Computed values

compound & case & method & remark & result \\
\hline
orthorhombic Hf0.5Zr0.5O2(100) on amorphous SiO2 & O atom (bonded to 2 Zr at 2.01 to 2.20 Å and 1 Hf at 2.11 Å; 3.0 Å from the defect's centre; 1.8 Å into the orthorhombic Hf0.5Zr0.5O2 from the interface) at an O vacancy (charge -1; spin moment 1 μB; 0.3 Å into the orthorhombic Hf0.5Zr0.5O2 from the interface) in a stack & hybrid DFT (HSE06) & one small model of the interface; the alloy is an ordered stand-in & IAO partial charge on O in the ground state -0.78 e \\
gaseous AlClI⁻ & anion of: chloroiodoaluminium & ωB97M-V//ωB97X-D3(BJ) & - & ground-state spin multiplicity (2S + 1) 1 \\
clean Pt(111) surface & reaction H2 → H* + H*, 1.07 nm² periodic slab, gas held at 10 Pa & transition-state theory on optB88-vdW//r²SCAN+rVV10 & r2SCAN+rVV10 missed its lab check on barriers; its electronic state is in doubt; no saddle was found & log10 of the reaction probability per surface collision at 250 °C 0.0 \\
gas-phase dissociative ionization e⁻ + SiMeBr2 → SiBr2 + CH3⁺ + 2 e⁻ & - & ωB97M-V//ωB97X-D3(BJ) & not checked against measurements & thermochemical onset at 0 K 11.68 eV \\
gas-phase dissociative electron attachment e⁻ + Sn(OMe)4 → Sn(OMe)3 + OCH3⁻ & - & r²SCAN-D4//ωB97X-D3(BJ) & not checked against measurements & thermochemical onset at 0 K 1.34 eV \\
gas-phase dissociative electron attachment e⁻ + GaMe2(CH2Ph) → GaMe2⁻ + CH2Ph & - & B2GP-PLYP-D3(BJ)//ωB97X-D3(BJ) & not checked against measurements; spin-contaminated & thermochemical onset at 0 K 1.97 eV \\
pseudomorphic rhodium on TiN(111) with a complete oxygen monolayer in the next nitrogen sites & - & DFT (PBEsol) & the same calculation in r2SCAN+rVV10 missed its lab check on wetting; an idealized termination & formation energy per atom of monolayer 1 relative to the unstrained bulk metal (negative = wetting) 2.32 eV; per-atom energy of added monolayer 2 with the unstrained bulk metal as zero 0.17 eV; per-atom energy of added monolayer 3 with the unstrained bulk metal as zero 0.34 eV; energy per unit area to cover the bare substrate with one monolayer taken from the bulk metal 4.82 J/m^2; cohesive energy per atom of the first monolayer on the substrate, including film–substrate bonding, vs. free atoms (positive = bound) 4.35 eV \\
pre-reaction complex of the gas-phase silylation GaF3 + SiH2Cl2 → Ga(SiHCl2)F2 + HF & singlet state & ωB97X-D3(BJ) & - & entropy with respect to the infinitely separated reactants (298 K, 1 bar) -145.8 J/(mol K); d(Ga–Cl) of the additional bond between the reactants 2.42 Å; Ga-Cl Mayer bond order (extra bond between the reactants) 0.41; sum of Hirshfeld atomic charges Σq over the fragment from reactant 1 -0.23 e \\
uncovered, distorted (100) face of TaN in its cubic phase & F atom (bonded to Mo; 2.1 Å above the adsorbate-free surface's top heavy atom) of intact adsorbed MoF6, adsorbed at an areal density of 0.65/nm² & PBEsol ΔSCF on r²SCAN+rVV10 geometries & its lab check passed, but had no case like this; the thin slab distorts; the surface is metastable, as it has a lower form; the slab is probably too thin, so it may be 0.4 eV off; at best metastable, as a reacted form is lower & BE(F 1s) relative to the Fermi edge with single-line experimental calibration 683.51 eV \\
one HF molecule on free-standing monolayer 1H-WSe2 with two Se vacancies, one in each face and as close as they can be & - & HSE06-D3(BJ) on r²SCAN+rVV10 geometries & r2SCAN+rVV10 missed its lab check on the few such cases measured; one such state, which may not be the lowest & energy relative to the free gas (dissociated and chemisorbed) -0.66 eV \\
cubic diamond (C) & substitutional Pt impurity (PtC), q = -1, S = 3/2, without phonon–carrier scattering, n_def = 1×10²⁰ cm⁻³ & r²SCAN + T-matrix and Boltzmann transport & this method missed its lab check on dopants that give free carriers; leaves out scattering by the defect's spin or reorientation & average inverse relaxation time for phonon-defect scattering at 4 THz (force-constant change ΔK only) 0.20 ns⁻¹; average inverse relaxation time for phonon-defect scattering at 6 THz (force-constant change ΔK only) 1.1 ns⁻¹; average inverse relaxation time for phonon-defect scattering at 8 THz (force-constant change ΔK only) 3.8 ns⁻¹; average inverse relaxation time for phonon-defect scattering at 12 THz (force-constant change ΔK only) 41 ns⁻¹; average inverse relaxation time for phonon-defect scattering at 16 THz (force-constant change ΔK only) 190 ns⁻¹; average inverse relaxation time for phonon-defect scattering at 24 THz (force-constant change ΔK only) 110 ns⁻¹ \\
wurtzite GaN & Ca_i migration, path: the lowest for long-range travel within one plane, charge +2 & DFT (PBEsol) & not checked against measurements & E_m 1.36 eV; migration volume (positive if pressure raises the barrier) 1.9 Å^3; dE_m/dε for in-plane biaxial strain, (001) plane (ε > 0 in tension) 210 meV/%; smallest signed change in migration barrier per unit tensile strain over all orientations, uniaxial stress along [100] 70 meV/%; largest (most positive) strain coefficient of the migration energy among orientations, under uniaxial tension along [100] 71 meV/% \\
gas-phase reaction HfCl2(OiPr)2 → HfCl(OiPr)2 + Cl & - & a collision-limit estimate on r²SCAN-D4//PBE0-D3(BJ) & not checked against measurements & log₁₀ of the upper-bound high-pressure-limit rate coefficient in s⁻¹ at 200 °C -39.8; log₁₀ of the upper-bound high-pressure-limit rate coefficient in s⁻¹ at 300 °C -29.9; log₁₀ of the upper-bound high-pressure-limit rate coefficient in s⁻¹ at 400 °C -23.0 \\
aqueous-phase scission of the silicon–oxygen bond in Si(OSiH3)(OH)2-OSiH3 (a molecular model for SiO2) by HF & 2 additional explicit water molecules, 1 M etchant, associative mechanism & DLPNO-CCSD(T)/CBS//B3LYP-D4 plus ωB97M-V/SMD solvation & this method missed its lab check & Gibbs energy change ΔG for forming the prereaction complex from the separated reactants at 25 °C 29.4 kJ/mol; Gibbs activation energy ΔG‡ of TS1 measured from the separate reactants (2 H transfers with formation of the Si-F bond, 25 °C) 78.0 kJ/mol; Gibbs free energy of the first intermediate (adduct) relative to the separated reactants at 25 °C 59.3 kJ/mol; G(INT2, adduct) − G(separated reactants) at 25 °C 48.4 kJ/mol; relative Gibbs energy of TS3 (Si-O scission, 25 °C, separated reactants = 0) 48.7 kJ/mol; ΔG of the product complex vs. separated reactants (25 °C) 15.6 kJ/mol \\
clean Ru(10-10) surface & removal of one surface atom as Ru(g), lateral cell area of 0.92 nm² & rev-vdW-DF2//r²SCAN+rVV10 & not checked against measurements; an upper bound; its electronic state is in doubt; r2SCAN+rVV10's magnetism here may be an artefact & lowest removal energy found among the sites, with any ligands supplied by the surface 8.22 eV \\
the gas-phase dissociative electron attachment e⁻ + CoBr3 → CoBr2⁻ + Br & - & ωB97M-V//ωB97X-D3(BJ) & not checked against measurements; unsure, as CCSD(T) disagrees & thermochemical onset at 0 K -1.65 eV \\